[r²SCAN+rVV10] amorphous Si83Mg17 oxynitride with 67% N (remark: a learned potential made the glass; this method failed its lab check; its conductivities tend to be low): harmonic (Allen-Feldman) thermal conductivity at 600 K = 1.54 W/m·K
[r²SCAN+rVV10] a-Si0.91O0.09 (2.335 g/cc) (remark: a learned potential made the glass; this method failed its lab check; its conductivities tend to be low): harmonic (Allen-Feldman) thermal conductivity at 600 K = 0.810 W/m·K